Simulation summary

PET-OMat-S (machine-learned potential) predicts that S2 Se1 Te3 Zn6 (P3m1, no. 156) has a C44 of 20.32 GPa, a Voigt-Reuss-Hill Poisson ratio ν_VRH of 0.294, a polycrystalline longitudinal sound velocity of 4.027 km s⁻¹, a vt (polycrystal) of 2.174 km s⁻¹ and an elastic-constant Debye temperature TD of 245.8 K.
SevenNet-l3i5 (machine-learned potential) predicts that Al2 In1 Lu1 O6 (P-3m1, no. 164) has a C44 of 119.2 GPa, a Voigt-Reuss-Hill Poisson ratio ν_VRH of 0.289, a polycrystalline longitudinal sound velocity of 6.761 km s⁻¹, a vt (polycrystal) of 3.684 km s⁻¹ and an elastic-constant Debye temperature TD of 544.6 K.